Q: What does PET-OMAD-S (machine-learned potential) give for PbGe2Si5 (space group Pmm2)?
A: The compression modulus is 70 GPa.

Q: What does SevenNet-l3i5 (machine-learned potential) give for BaTiSe3 (space group P3m1)?
A: The compression modulus is 48 GPa.

Task: estimate the PET-OMat-S (machine-learned potential) result for ZrMoSi (space group P-62m).
Answer: compression modulus 169 GPa

Q: What does PBEsol give for Ru2PtAl3 (space group P4/mmm)?
A: The compression modulus is 214 GPa.

Q: What does PBEsol give for Ag2AlInO4 (space group P2/m)?
A: The compression modulus is 144 GPa.

Q: What does r2SCAN give for Au6BBi2 (space group Fm-3m)?
A: The compression modulus is 117 GPa.

Q: What does PET-MAD-S 1.6 (machine-learned potential) give for In2GaP3 (space group Immm)?
A: The compression modulus is 82 GPa.

Q: What does HSE06 give for BiInCl6 (space group R-3)?
A: The compression modulus is 20 GPa.

Q: What does MACE-MPA-0 (machine-learned potential) give for MnPt4Cu3 (space group Pmmm)?
A: The compression modulus is 184 GPa.

Task: estimate the r2SCAN+rVV10 result for ZrHfSnTe6 (space group P3m1).
Answer: compression modulus 27 GPa

Task: estimate the r2SCAN+rVV10 result for TiWMoSe6 (space group P3m1).
Answer: compression modulus 47 GPa

Q: What does HSE06 give for Pt5CuSi (space group P4/mmm)?
A: The compression modulus is 227 GPa.